Computed values

MACE-MPA-0 (machine-learned potential) gives BaSrO$_{4}$ (C2/m, #12) a volume of 16 Å³/atom. Stillinger-Weber (force field) gives HgZn3S3Te (R3m) (+0.8% biaxial strain in the (0001) plane) a volume of 23 Å³/atom. DFT (PBEsol) gives CoAgCs$_{2}$Cl$_{6}$ (P-3m1, #164) (fixed Rb$_{2}$AgCoCl$_{6}$ cell) a Hill shear modulus of 6.29 GPa, a Hill-averaged Young's modulus of 16.40 GPa, an elastic stiffness constant C$_{11}$ of 37.05 GPa, an elastic stiffness constant C$_{12}$ of 12.26 GPa and an elastic stiffness constant C$_{13}$ of 0.04 GPa. r2SCAN+rVV10 predicts that WOBrCl$_{3}$ (P1, #1) has a formation energy of -1.4 eV atom⁻¹. rev-vdW-DF2 predicts that thallium oxychloride (Pmmn, #59) has a bulk modulus of 29 GPa. hybrid DFT (HSE06) gives Ga$_{2}$FeTi$_{6}$ (P-62m, #189) a volume of 16 Å³/atom. hybrid DFT (HSE06) gives tantala (C2/m, #12) (remark: doubtful: two programs disagree under PBEsol) an extinction coefficient at 193 nm of 0.580. DFT (PBEsol) predicts that CoLiNa$_{2}$H$_{6}$ (P-3m1, #164) has a lattice parameter a of 5.016 Å, a theoretical density of 1.897 g/cm³ and an average nearest-neighbor distance of 1.738 Å. MACE-MPA-0 (machine-learned potential) gives Ni$_{3}$Ti$_{2}$ (Cmcm, #63) (+3% [100] uniaxial strain) an energy relative to the unstrained structure of 4.765 meV atom⁻¹ and a uniaxial normal stress (compression negative) of 3.795 GPa. SCAN+rVV10 gives Cd$_{4}$MgS$_{3}$Se$_{2}$ (R3m, #160) a volume of 26 Å³/atom. hybrid DFT (HSE06) predicts that SnIn$_{2}$S (I-42d, #122) (+3% (001) biaxial strain) has a calculated electronic band gap of 0.0 eV. evGW@r2SCAN predicts that Co$_{4}$ZnMgS$_{8}$ (F-43m, #216) (-3% biaxial strain in (111), no Poisson relaxation) has a calculated lowest direct bandgap of 1.710 eV. hybrid DFT (HSE06) gives bismuth oxytelluride (I4/mmm, #139) a calculated electronic band gap of 0.3 eV. DFT (r2SCAN) gives rhombohedral bismuth (R-3m, #166) (+2% (10-10) biaxial strain) a lattice constant c of 12.61 Å, a theoretical density of 9.234 g/cm³, an average nearest-neighbor distance of 3.061 Å, a shortest bond length from Bi to its first coordination sphere of 3.061 Å, a longest Bi–neighbour distance in the first coordination sphere of 3.696 Å and an out-of-plane strain ε$_{⊥}$ for the (10-10) orientation of -1.538 %. Measurements on unstrained Bi (R-3m) find a = 4.55, c = 11.85 Å. Measurements on unstrained Bi (rhombohedral, R-3m) find a density of 9.8 g/cm³ (298 K). PET-OMAD-S (machine-learned potential) predicts that MgSr$_{2}$Se$_{3}$ (P-3m1, #164) (remark: without LO-TO splitting) has an ω$_{max}$(Γ) of 257 cm-1. DFT (LDA) predicts that tungsten mononitride (P6$_{3}$mc, #186) (input structure in space group P63mc) (remark: doubtful: it includes the strain energy of another functional's geometry) has a formation energy of -0.6 eV atom⁻¹. In the lab, WN (phase not stated) shows a formation enthalpy of -24 kJ/mol. DFT (PBEsol) gives Cs$_{2}$N$_{3}$Br (P4/mbm, #127) (remark: without LO-TO splitting) an ω$_{max}$(Γ) of 2160 cm-1. hybrid DFT (HSE06) gives Ca$_{2}$CdSbBi (Cmc2$_{1}$, #36) a calculated electronic band gap of 0.6 eV. DFT (r2SCAN) predicts that Ni$_{9}$Fe$_{2}$As (P4/mmm, #123) (at 5 GPa) has a net magnetization of 1.0 μB/atom. hybrid DFT (HSE06) predicts that Ga$_{2}$B$_{2}$N$_{3}$P (P3m1, #156) has a calculated electronic band gap of 0.0 eV. DFT (r2SCAN) gives AuCoBa$_{2}$N (P4/mmm, #123) (-0.5% (001) biaxial strain) an out-of-plane strain ε$_{⊥}$ for the (001) orientation of 0.113 %. hybrid DFT (HSE06) predicts that In2AlN2Sb (P3m1) (remark: doubtful: it includes the strain energy of another functional's geometry) has a formation energy of -0.1 eV atom⁻¹. DFT (PBEsol) predicts that ScCa$_{2}$SbO$_{6}$ (Fm-3m, #225) has a formation energy of -2.6 eV atom⁻¹. PET-OMat-S (machine-learned potential) gives SrSiVSbO$_{8}$ (P3, #143) a volume of 14 Å³/atom. DFT (PBEsol) gives Ti2VMoC4 (C2/m) a density of states N(E) averaged over approximately E$_{F}$ ± 0.2 eV of 0.393 states/eV per atom, a Hill shear modulus of 216.9 GPa, a Hill-averaged Young's modulus of 526.7 GPa, a Poisson's ratio (Hill) of 0.214, a v$_{L}$ (polycrystal) of 9.753 km s⁻¹ and a transverse sound velocity v$_{t}$ of the polycrystalline aggregate of 5.883 km s⁻¹. DFT (PBEsol) predicts that SrCsCO$_{3}$F (P-6m2, #187) (-1% (11-20) biaxial strain) has a volume of 17 Å³/atom. DFT (r2SCAN) predicts that LaY$_{3}$Ge$_{2}$Mo$_{2}$O$_{16}$ (C2, #5) (+3% biaxial strain in (010), no Poisson relaxation) has an energy relative to the unstrained structure of 22.80 meV atom⁻¹ and a mean in-plane stress (negative in compression) of 9.512 GPa. hybrid DFT (HSE06) gives AlCoPt (P6$_{3}$/mmc, #194) (remark: doubtful) a formation energy of -0.7 eV atom⁻¹. DFT (PBEsol) predicts that Cd$_{4}$HgS$_{5}$ (I-4, #82) has a calculated lowest direct bandgap of 0.674 eV. r2SCAN+D3(BJ) predicts that MoTa$_{3}$Se$_{8}$ (Imm2, #44) (-1% [100] uniaxial strain) has a lattice parameter a of 3.383 Å, a cell length b of 25.84 Å, a lattice constant c of 5.945 Å, a theoretical density of 8.117 g/cm³, an average nearest-neighbor distance of 2.567 Å and a shortest bond length from Mo to its first coordination sphere of 2.546 Å. DFT (PBEsol) gives Co$_{2}$Cr$_{2}$VNb$_{3}$ (Cmmm, #65) a formation energy of -0.1 eV atom⁻¹. hybrid DFT (HSE06) gives Cd5CuO6 (P31m) (remark: doubtful: it includes the strain energy of another functional's geometry) a formation energy of -0.9 eV atom⁻¹.